{"formula": "K4ZnP2", "sg": "R-3m", "case": "at 300 K", "xc": "r2SCAN+rVV10", "median heat-carrier MFP [nm]": 16, "median group velocity of heat-carrying phonons [km s⁻¹]": 2.2, "median relaxation time of heat-carrying phonons [ps]": 6.9}
{"formula": "monoclinic BaSb2B4O12", "sg": "C2/c", "case": "evaluated at temperature T = 300 K", "xc": "r²SCAN", "median heat-carrier MFP [nm]": 17, "median group velocity of heat-carrying phonons [km s⁻¹]": 2.4, "median relaxation time of heat-carrying phonons [ps]": 6.6}
{"formula": "Cu2InBS4", "sg": "I-4", "case": "at 300 K", "xc": "r²SCAN", "median heat-carrier MFP [nm]": 64, "median group velocity of heat-carrying phonons [km s⁻¹]": 2.5, "median relaxation time of heat-carrying phonons [ps]": 23}
{"formula": "orthorhombic MnCoSi", "sg": "Pnma", "case": "evaluated at temperature T = 600 K", "xc": "r²SCAN", "median heat-carrier MFP [nm]": 16, "median group velocity of heat-carrying phonons [km s⁻¹]": 3.2, "median relaxation time of heat-carrying phonons [ps]": 5.4}
{"formula": "orthorhombic MnPt3O6", "sg": "Cmmm", "case": "evaluated at temperature T = 300 K", "xc": "r2SCAN+U", "median heat-carrier MFP [nm]": 140, "median group velocity of heat-carrying phonons [km s⁻¹]": 2.9, "median relaxation time of heat-carrying phonons [ps]": 38}
{"formula": "triclinic MgFe(CO3)2", "sg": "P-1", "case": "evaluated at temperature T = 300 K", "xc": "r2SCAN+U", "median heat-carrier MFP [nm]": 16, "median group velocity of heat-carrying phonons [km s⁻¹]": 3.5, "median relaxation time of heat-carrying phonons [ps]": 4.5}
{"formula": "orthorhombic Mg2SnO4", "sg": "Pbam", "case": "evaluated at temperature T = 600 K", "xc": "r²SCAN", "median heat-carrier MFP [nm]": 9.1, "median group velocity of heat-carrying phonons [km s⁻¹]": 4.0, "median relaxation time of heat-carrying phonons [ps]": 2.3}
{"formula": "orthorhombic Ag2CdGeS4", "sg": "Pna21", "case": "evaluated at temperature T = 300 K", "xc": "r²SCAN", "median heat-carrier MFP [nm]": 30, "median group velocity of heat-carrying phonons [km s⁻¹]": 1.5, "median relaxation time of heat-carrying phonons [ps]": 15}
{"formula": "rhombohedral AgPS2", "sg": "R-3", "case": "evaluated at temperature T = 300 K", "xc": "r²SCAN", "median heat-carrier MFP [nm]": 49, "median group velocity of heat-carrying phonons [km s⁻¹]": 1.8, "median relaxation time of heat-carrying phonons [ps]": 20}
{"formula": "monoclinic Y2CuP2O", "sg": "C2/m", "case": "evaluated at temperature T = 300 K", "xc": "r²SCAN", "median heat-carrier MFP [nm]": 40, "median group velocity of heat-carrying phonons [km s⁻¹]": 2.9, "median relaxation time of heat-carrying phonons [ps]": 12}
{"formula": "orthorhombic BiAuO3", "sg": "Pbcm", "case": "evaluated at temperature T = 300 K", "xc": "r²SCAN", "median heat-carrier MFP [nm]": 6.9, "median group velocity of heat-carrying phonons [km s⁻¹]": 1.8, "median relaxation time of heat-carrying phonons [ps]": 4.1}
{"formula": "orthorhombic KTb2CuS4", "sg": "Cmcm", "case": "evaluated at temperature T = 600 K", "xc": "r²SCAN", "median heat-carrier MFP [nm]": 16, "median group velocity of heat-carrying phonons [km s⁻¹]": 2.2, "median relaxation time of heat-carrying phonons [ps]": 7.3}